DFT results

## clean monoclinic WO3(001) surface after O-to-S exchange at 5.5 sites per nm², cell area 1.08 nm²
r2SCAN+rVV10 results
remark: from a provisional projection
⟨ICOHP⟩ of S–W bonds, added S bound to 1 W: -8.46 eV
average S–W ICOBI of added S atoms coordinated to 1 W: 2.00